[LDA] SiGa [F-43m]: DOS near E_F (about ±0.2 eV) = 0.562 states/eV per atom, mean Fermi velocity ⟨v_F⟩ = 7.825 10⁵ m/s, energy difference ΔE with respect to the I-4m2 phase = 94.87 meV/atom
[PBE] NiAgCuAl [F-43m]: DOS near E_F (about ±0.2 eV) = 0.417 states/eV per atom, mean Fermi velocity ⟨v_F⟩ = 8.259 10⁵ m/s
[rVV10] GaGe2SbTe5 [P3m1]: DOS near E_F (about ±0.2 eV) = 0.328 states/eV per atom
[LDA] C15 RbBi2 (remark: doubtful): DOS near E_F (about ±0.2 eV) = 0.667 states/eV per atom